{"formula": "trigonal Ta2Mo2S7Te", "sg": "P3m1", "case": "+1% uniaxial strain along [1-100], other dimensions held", "xc": "r2SCAN+D3(BJ)", "DOS within ~0.4 eV of EF [states/eV per atom]": 0.349, "strain energy [meV atom⁻¹]": 1.116, "applied uniaxial stress (σ > 0 for tension) [GPa]": 2.003}
{"formula": "trigonal ZrMoN2", "sg": "P3m1", "xc": "LAK", "DOS within ~0.4 eV of EF [states/eV per atom]": 0.554}